compound  symmetry  case  method  remark  weakest principal silicon-29 hyperfine coupling [MHz]  ²⁹Si A-tensor principal component of second-largest magnitude [MHz]  largest-magnitude principal value of the ²⁹Si hyperfine tensor [MHz]
diamond cubic elemental silicon  Fd-3m  Zn substitutional neighboring a Ga substitutional, charge 0, spin 1/2, about Cs symmetry, nucleus: Si with 4 Si at 2.35 to 2.36 Å, 3.8 Å from the atom with the most spin, mean of 2 alike  HSE06  probably depends on the cell's size; the isotropic part lacks core polarization  -2.26  -2.67  -14.4